Calculated properties

Calculations on hexagonal Ti₂Mo₂C₃Si (P6₃/mmc) (under biaxial strain of -0.8% in the (0001) plane) with SevenNet-0 (machine-learned potential) yield an average volume per atom of 11.7 Å³/atom.